formula, space group, system, method, strain energy per atom [meV/atom], uniaxial stress (tension positive) [GPa]
monoclinic Mg2GeSiO6, "Cc, no. 9", "+3.6% strain along the [010] axis, no transverse cell relaxation", PBE, 5.069, 3.984